Ga3Ni2Ca2(100) slab [C2/m], 8.9 Å film by MACE-MPA-0 (machine-learned potential) => surface energy σ 0.84 J/m^2
Ba2LuBiO6 [R-3], Ge substituting for Bi, 1 in 4 by r2SCAN => net spin magnetic moment per cell 1 Bohr magnetons, maximum site-projected spin moment 0.119 Bohr magnetons
IrRuBaAs2, (100)-oriented film, about 8 Å thick, with Co for the outermost Ru by r2SCAN => magnetic moment per atom 0.11 μB per atom
Hf4GeC2P [P-6m2], Si_C, 1 in 8 by HSE06 => substitution energy 2.62 eV
Nb2AlTiC4 [P-1], Al_Nb[0], 32-atom cell by HSE06 => density of states N(E) averaged over approximately EF ± 0.4 eV 0.143 states/eV per atom
CdV2Br6 [C2/m], isolated sheet, 1 layer by LDA (remark: not the ground state) => magnetic moment per atom 0.67 μB per atom
Cr2As [P4/nmm], (100) surface, 5.2 Å film by PBEsol (remark: doubtful) => density of states N(E) averaged over approximately EF ± 0.2 eV 0.841 states/eV per atom, degree of spin polarisation around EF 16.54 %, maximum site-projected spin moment 2.715 Bohr magnetons
Cr3V3Ge2(10-10) slab [R32], 9.4 Å film by r2SCAN => electron work function 4.22 eV
Bi2HgRb2Cs2 [R-3m] by PBEsol => formation energy from the elements -0.40 eV/atom
Np2Se5(001) slab [P42/nmc], 10.3 Å film by HSE06 => density of states N(E) averaged over approximately EF ± 0.2 eV 0.134 states/eV per atom, degree of spin polarisation around EF 31.54 %
Ba2Pd6BSb [C2/m], neutral B interstitial, 30-atom cell by HSE06 (remark: doubtful: the average over energy may be far from the value at the Fermi level itself, and can even change the other way) => density of states N(E) averaged over approximately EF ± 0.4 eV 0.366 states/eV per atom
MnNb8 [I4/mmm], V_Nb[0] (14-fold site), 27-atom cell, Mn-rich by HSE06 (remark: doubtful: it includes the strain energy of another functional's geometry) => defect formation energy 3.78 eV